Simulation summary

intermetallic La8PdSn2 (C2/m) was studied in PET-OMat-S (machine-learned potential), where its formation energy equals -0.46 eV per atom.
ZrTiCSe (P63mc) was studied in PBEsol+DMFT, where its largest lasting moment of a d shell in the paramagnet equals 0.084 μB and its largest instantaneous moment of a d shell equals 1.549 μB.
Within HSE06, the (100) face of CaMnFeGe2 (calcium manganese iron germanide) (I-4m2) (5.8 Å film) (remark: doubtful: it includes the strain energy of another functional's geometry) is found to have a surface energy of 1.23 J/m².
the Y2GeAs (001) surface (Cmcm) (7.9 Å film) was studied in HSE06, where its theoretical band gap equals 0.00 eV.
Within HSE06, Li4Sc3InTe8 (C2/m) is found to have an energy of mixing from LiScTe2 and LiInTe2 in the Pnnm structure of 8.110 meV/atom.
Within r2SCAN+rVV10, a neutral C monovacancy (V_C) in KAg3CdC6N6 (P312) (34-atom cell) is found to have a net spin moment of the cell of 2 μB and a largest spin moment on one atom of 1.530 μB.
Within HSE06, the (100) face of YNiP2 (yttrium nickel phosphide) (I-4m2) (3.8 Å film) (remark: doubtful: it includes the strain energy of another functional's geometry) is found to have a surface energy of 1.24 J/m².
Within optB86b-vdW, the (001) surface of BaNiSn (P213) (3.4 Å film) (remark: doubtful) is found to have a density of states within about 0.2 eV of the Fermi level of 1.140 states/eV per atom.
A slab model of the (10-10) surface of intermetallic Sc3Pt2Ga3 (about 12 Å thick (on the ordered crystal's own axes), with Ir for the outermost Pt) was studied in HISS, where its density of states within about 0.2 eV of the Fermi level equals 0.427 states/eV per atom.
The (101) surface of MnFe2Ni3 (P4/mmm) (9.5 Å film) was studied in LDA, where its work function equals 4.40 eV.
Within optB88-vdW, the intermetallic HfZr2Ga2 (101) surface (P4/mbm) (11.5 Å film) is found to have a theoretical band gap of 0.00 eV.
Within HSE06, the L1₂-ordered Pt3Ag (311) surface (7.1 Å film) is found to have a work function of 5.24 eV.
AcCN2F (P21/m) was studied in GGA-PBEsol, where its hole mass (harmonic mean over directions) equals 0.968 m_e, its shear modulus (Hill average) equals 35.15 GPa, its Young's modulus (Hill average) equals 92.19 GPa, its Poisson's ratio (Hill average) equals 0.311 and its longitudinal speed of sound in a polycrystal equals 4.389 km/s.
A slab model of the (010) surface of intermetallic PtAg3 (about 8 Å thick ({110} on the underlying cubic axes), with Cd for the outermost Ag) was studied in HISS, where its density of states within about 0.2 eV of the Fermi level equals 0.290 states/eV per atom.
A slab model of the (001) surface of MgZrSb (magnesium zirconium antimonide) (about 7 Å thick (on the ordered crystal's own axes), with Lu for the outermost Mg) was studied in r²SCAN, where its work function equals 2.74 eV.
Within HSE06, Sn substituting for Ga in ScTaGa (P4/nmm) (1 in 8) is found to have a density of states within about 0.4 eV of the Fermi level of 0.386 states/eV per atom.
Within BEEF-vdW, a neutral S monovacancy (V_S) (site 7 of 7) in ordered HfSnS3.5Se0.5 (Pm) (24-atom cell) (remark: doubtful) is found to have a net spin moment of the cell of 0.225 μB and a largest spin moment on one atom of 0.038 μB.
the BeGeN2 (100) surface (Pna21) (10.3 Å film) was studied in GGA-PBEsol, where its surface energy equals 2.14 J/m².
the intermetallic Pd3ZnIn2 (101) surface (P4/mmm) (12.0 Å film) was studied in r²SCAN, where its density of states within about 0.2 eV of the Fermi level equals 0.357 states/eV per atom.
The (100) surface of IrPdZnSn (I-4m2) (6.2 Å film) was studied in GGA-PBEsol, where its surface energy equals 1.41 J/m².
A 2D sheet of LuH2Br (R-3m) (2 layers) was studied in r2SCAN+D3(BJ), where its ionization potential equals 4.91 eV.
Within r²SCAN, the intermetallic Ta5Ru6Cu (001) surface (Immm) (13.1 Å film) is found to have a surface energy of 2.61 J/m².
Li4BaSrO4 (C2/m) was studied in HSE06 (remark: doubtful: it includes the strain energy of another functional's geometry), where its energy of mixing from Li2SrO2 and Li2BaO2 in the P-3m1 structure equals 10.65 meV/atom.
intermetallic Sr3In8Sn3 (C2/m) was studied in rev-vdW-DF2, where its density of states within about 0.4 eV of the Fermi level equals 0.403 states/eV per atom.
Within r²SCAN, a slab model of the (100) surface of intermetallic TiPt8 (about 8 Å thick) is found to have a work function of 5.34 eV.
The (10-10) surface of Ba2NF (R-3m) (3.4 Å film) was studied in r²SCAN, where its electron affinity equals 1.39 eV.
Within HSE06, a Pd-on-Ir substitution (Pd_Ir) in La2IrGe3 (lanthanum iridium germanide) (P6/mmm) (1 in 4) is found to have a density of states within about 0.4 eV of the Fermi level of 0.343 states/eV per atom.
A neutral Cl monovacancy (V_Cl) in ordered InCl0.25I0.75 (Cmmm) (32-atom cell, from the pure elements) was studied in vdW-DF-cx (remark: doubtful: the cell's symmetry or starting geometry may have kept it from a lower structure), where its formation energy equals 3.28 eV.
intermetallic Ta6Ru5Rh (C2/m) was studied in r²SCAN, where its density of states within about 0.4 eV of the Fermi level equals 0.594 states/eV per atom.
fergusonite SmNbO4 was studied in PBEsol+SOC, where its net magnetic moment equals 0.83 μB per atom.
I substituting for Se in Pb3S2Se (C2/c) (1 in 6) was studied in r²SCAN, where its theoretical widest gap near the Fermi level equals 0.761 eV and its theoretical gap between filled and empty levels equals 0.000 eV.
Within BLYP, the neutral Al self-interstitial (Al_i) in Zn3Al2O6 (zinc aluminum oxide) (R3m) (44-atom cell) (remark: doubtful) is found to have a net spin moment of the cell of 0.125 μB and a largest spin moment on one atom of 0.047 μB.